Simulation summary

formula & symmetry & system & theory & remark & result \\
\hline
FrAlGe(100) & P4/nmm, #129 & 10.8 Å thin film & DFT (PBEsol) & - & vacuum work function 2.7 eV \\
ZrCu$_{6}$Ga$_{6}$ & C2/m, #12 & $\mathrm{Ga_{Cu}}$[0] defect (site 1 of 2), 26-atom supercell, referenced to the pure elements & PET-OMat-S (machine-learned potential) & - & formation energy E$_{f}$ 0.5 eV \\
Mg$_{3}$TaPd$_{4}$(110) & P4/mmm, #123 & 10.3 Å thin film & HSE06 hybrid DFT & - & theoretical bandgap energy 0.0 eV \\
Au$_{8}$AgIn$_{2}$(001) & Immm, #71 & 17.7 Å thin film & DFT (PBEsol) & - & theoretical bandgap energy 0.0 eV \\
Ag3Cu2Al5 & Cm & neutral Ag-on-Al antisite (next to 5 Ag, 6 Al and 1 Cu), 30-atom cell, from the pure elements & DFT (PBEsol) & - & formation energy E$_{f}$ -0.4 eV \\
La$_{3}$Ga$_{2}$Ge$_{4}$(110) & C2/m, #12 & 12.0 Å thin film & HSE06 hybrid DFT & - & vacuum work function 3.5 eV \\
Sr$_{7}$Ca$_{3}$ & C2/m, #12 & $\mathrm{Sc_{Sr}}$ defect (site 3 of 4), dopant: Sc, 7.14% & vdW-DF-C09 & - & average DOS within approximately ±0.4 eV of the Fermi level 1.494 states/eV per atom \\
Sr$_{2}$GaNbO$_{6}$(100) & I4/m, #87 & 11.1 Å thin film & r2SCAN meta-GGA & - & mean distance to the closest neighbouring atom 2.034 angstrom; extent of the slab's atomic coordinates along the surface normal 10.49 angstrom; smallest interatomic separation 1.819 angstrom \\
InGa$_{3}$Se$_{4}$ & Cm, #8 & - & r²SCAN+D3(BJ) & - & volume 26 Å³ per atom \\
AgCu$_{2}$Al$_{2}$(101) & P4/mbm, #127 & 10.3 Å thin film & r²SCAN+rVV10+SOC & - & average DOS within approximately ±0.2 eV of the Fermi level 0.309 states/eV per atom \\
EuH$_{2}$(010) & Pnma, #62 & 3.6 Å thin film & HSE06 hybrid DFT & - & magnetization M 2.3 μ_B/atom \\
Hf$_{3}$Ge$_{2}$ & P4/mbm, #127 & $\mathrm{Cr_{Ge}}$ defect, 1 of 12 replaced & r²SCAN+rVV10 & doubtful: it includes the strain energy of another functional's geometry & energy of substitution 3.2 eV \\